Crystal  Space group  Method  E_surf [J/m^2]
orthorhombic Ni₅Si(010) slab  #65  r2SCAN  2.40